{"compound": "non-crystalline InGaZnO4 formed by cooling at 3 kelvin per picosecond", "system": "In atom (bonded to 6 O; 3.84 Å from the defect) at interstitial H (charge +1; as a hydroxyl; nearest metals Zn at 2.4 Å, Zn at 2.4 Å, In at 2.6 Å, Zn at 2.7 Å and In at 2.9 Å)", "method": "DFT-r2SCAN", "remark": "not checked against measurements; a learned potential made the glass; without the cell's charged background, about 0.2 eV higher per unit of positive charge; with the core hole its sign may differ", "initial-state In 1s binding-energy shift (relative to its element's mean in the defect-free film) [eV]": -0.07, "initial-state In 1s binding-energy shift (relative to the same atom without the defect) [eV]": 0.02}